* gaseous Fe(CO)3(PH3), name: tricarbonyl(phosphine)iron: ωB97M-V without VV10//ωB97X-D3(BJ) (remark: not checked against measurements; a ground state's spin is unsure) mean static electronic polarizability 16.4 Å³